- cubic SrCaZrTiO6 [F-43m]: PET-OMat-S (machine-learned potential) volume per atom 13.1 Å3/atom
- tetragonal Sr2RuNbO6 [P4/mmm], +1.6% biaxial strain in the (110) plane: SevenNet-0 (machine-learned potential) volume per atom 13.5 Å3/atom
- tetragonal Al3PAs2 [I-4m2], +0.75% uniaxial strain along [100]: PBEsol volume per atom 22.2 Å3/atom
- trigonal Zr2SSe2Te [P3m1], -2% uniaxial strain along [1-100]: PBE+D3(BJ) mean strain normal to the load axis 0.835 %
- monoclinic MgZnAs2O7 [C2]: PBE (remark: doubtful: it includes the strain energy of another functional's geometry) ΔH_f -1.51 eV per atom
- rhombohedral Li2TiMoO6 [R-3], on the lattice of Li2HfMoO6: TPSS calculated direct gap E_g,dir 1.805 eV
- trigonal NiAl2 [P-3m1], -2.4% uniaxial strain along [0001]: rev-vdW-DF2 volume per atom 13.6 Å3/atom
- Ge2SbGaTe5 [P3m1], +0.8% biaxial strain in the (0001) plane: rev-vdW-DF2 (0001) out-of-plane strain -0.921 %
- trigonal Sn8C7Ge [P3m1]: rev-vdW-DF2 ΔH_f 0.76 eV per atom
- CrBi2S2Te2, 2D sheet, +1.5% biaxial strain in its plane: PBEsol DOS within ~0.2 eV of E_F 0.552 states/eV per atom, spin polarisation near the Fermi level 99.76 %, highest spin magnetic moment among all atomic sites 3.353 μB
- γ-GaSe [R3m], -2% biaxial strain in the (0001) plane: LDA E_strain 7.616 meV per atom, half-trace of the in-plane stress tensor (compression negative) -2.661 GPa
- rhombohedral In4C2Ge [R3m]: PBE calculated band gap E_g 0.00 eV